Simulation summary

[DFT-r2SCAN] orthorhombic AlB2Ti2 (space group Cmmm): real part of the dielectric function at 633 nm = 4.6, imaginary permittivity ε″ at 633 nm = 17
[r²SCAN+rVV10] monoclinic C17H18O4S (space group P2_1): average Bader charge of C = 0.02 e, average Bader charge of H = 0.09 e, average Bader charge of O = -1.28 e, average Bader charge of S = 3.24 e
[r²SCAN with spin–orbit coupling] tetragonal F4FrHgRb (space group I4mm): valence-band spin-splitting energy = 1 meV, spin-splitting parameter α of the valence band = 0.07 eV Å, conduction-band spin splitting = 0.00 meV
[DFT-r2SCAN] orthorhombic Ag3AuIn (space group Pnma): cell volume per atom = 18.3 Å3/atom
[r²SCAN+rVV10] trigonal Mn3Si2Te6 (manganese silicon telluride) (space group P-31c): Mn-projected spin moment magnitude from a calculation with spin-orbit coupling = 4.39 Bohr magnetons, spin contribution to the total magnetic moment with SOC = 5.00 μB per formula unit
[DFT-r2SCAN] tetragonal Ag6AuSb (space group P4/mmm): real part of the dielectric function at 633 nm = -17, imaginary permittivity ε″ at 633 nm = 13
[DFT-r2SCAN] tetragonal Al2Gd3 (space group P4_2/mnm): stiffness matrix element C11 = 98.7 GPa, stiffness matrix element C12 = 40.2 GPa, stiffness matrix element C13 = 36.2 GPa, stiffness matrix element C33 = 110 GPa, stiffness matrix element C44 = 43.6 GPa, stiffness matrix element C66 = 42.7 GPa
[r²SCAN+rVV10 shifted to the HSE06 gap] orthorhombic As2GaNa3 (space group Ibam): n (E ∥ a, λ = 589 nm) = 3.46, refractive index along the b axis at 589 nm = 3.47, n (E ∥ c, λ = 589 nm) = 3.59
[DFT-r2SCAN] hexagonal AuC2Nb4O (space group P-6m2): color coordinate L* = 79, a* value = 1, colour coordinate b* = 5, CIELAB chroma C* = 5
[DFT-r2SCAN] cubic Ag2ScZn (space group F-43m): color coordinate L* = 74, a* value = 1, colour coordinate b* = 10, CIELAB chroma C* = 10
[r²SCAN+rVV10] Rb3Dy3PaS8 (space group R-3m): average Bader charge of Rb = 0.81 e, average Bader charge of Dy = 1.97 e, average Bader charge of Pa = 2.23 e, average Bader charge of S = -1.32 e
[DFT-r2SCAN] monoclinic Ga3PdSc3 (space group C2/m): Ga 4p orbital occupancy per atom = 2.6, DOS-weighted average of E − E_F over occupied Ga 4p states = -2.29 eV